Q: What does r²SCAN+U give for KCr(C₂O₄)₂·2H₂O (C2/m, No. 12)?
A: The ΔE_f is -1.46 eV per atom.

Q: What does r²SCAN+U+rVV10 give for Cs₃Cr₂Br₉ (P6₃/mmc, No. 194)?
A: The ΔE_f is -1.52 eV per atom.

Task: estimate the DFT (r2SCAN) result for ZrIr₆Si₄ (P6̄m2, No. 187).
Answer: ΔE_f -0.83 eV per atom

Q: What does r²SCAN+U give for CuNi₉O₁₀ (P1̄, No. 2)?
A: The ΔE_f is -1.17 eV per atom.

Task: estimate the DFT (r2SCAN) result for Ba₂Ag₄AuGa₃ (P4̄m2, No. 115).
Answer: ΔE_f -0.32 eV per atom

Task: estimate the r²SCAN+rVV10 result for HfTi₂Te₄ (C2/m, No. 12).
Answer: ΔE_f -0.87 eV per atom

Task: estimate the r²SCAN+U result for YbMnO₄ (I4₁/amd, No. 141).
Answer: ΔE_f -2.32 eV per atom

Q: What does DFT (r2SCAN) give for SrZn₂Ge₂ (C2/m, No. 12)?
A: The ΔE_f is -0.42 eV per atom.